Computed values

According to SevenNet-0 (machine-learned potential), the (100) surface plane of AgCuS (Cmcm) (thickness t = 5.8 Å) has a γ_surf of 0.21 J/m2.
At the DFT (LDA) level, the point defect N_O (site 3 of 4) in Mg7ZnO8 (Cmmm) (on 1 of 16 sublattice sites) shows a total spin magnetic moment of the cell of 0.999 μ_B and a highest spin moment of any atom of 0.409 μ_B.
At the DFT-PBEsol level, WTiC2 (R-3m) shows a computed energy gap of 0.00 eV.
According to DFT-PBE, the (110) surface plane of cubic AlP (thickness t = 9.7 Å) has an E_vac − E_VBM of 5.61 eV.
According to HSE06@PBE, the point defect Ge_Sn^0 (site 2 of 2) in SnGe2N4 (Pm) (28 atoms per supercell) has a computed maximum bandgap in the neighbourhood of the Fermi energy of 2.222 eV and a computed gap between the highest occupied and lowest unoccupied levels of 2.222 eV.
According to MACE-MPA-0 (machine-learned potential), Cd2Zn3Se2Te3 (R3m) has a Hill-averaged shear modulus G_H of 17.35 GPa, an E_VRH of 45.84 GPa, a C11 of 69.78 GPa, a C12 of 30.80 GPa, a C13 of 25.55 GPa and a C33 of 81.27 GPa.
According to DFT-PBE, the (001) surface of MgO (Fm-3m) (17.0 Å film) has a mean NN distance of 2.122 angstrom, a slab thickness between the outermost nuclei of 14.95 angstrom and a shortest interatomic distance of 2.108 angstrom.
According to DFT-PBEsol, a neutral Bi-on-In antisite in InGa2SbBi2 (P3m1) (24-atom cell) has a density of states within about 0.4 eV of the Fermi energy of 0.168 states/eV per atom.